Simulation summary

Compound; Case; Functional; B–O distance to the leaving group [angstrom]
second intermediate in the aqueous cleavage of the B-O bond of B(OH)2-OSi(OH)3 (a cluster model of borosilicate glass) by water; "4 further explicit waters, in pure water, associative path; at this point: adduct"; B3LYP-D4/C-PCM; 1.520